Simulation summary

crystal  space group  theory  ΔE vs. anatase [meV per atom]
fluorite-type silicon(IV) oxide  Fm-3m  BKS (force field)  896.8
TiO2 (titanium(IV) oxide)  Pnma  DFT (PBE)  10.26